First-principles data

At the DFT (r2SCAN) level, KAgAu$_{2}$Se$_{2}$ (space group C2/m) shows a mean distance between the potassium site and the 18 closest atoms of 3.934 Å.